[SOGGA] orthorhombic Sr₂AgGa₄Ge₃ [C222], point defect As_Ge (4-fold site), 1 in 9: substitution energy = 0.03 eV
[PBEsol] tetragonal Pd₅HgSe [P4/mmm], point defect I_Se, 1 in 4: substitution energy = 1.23 eV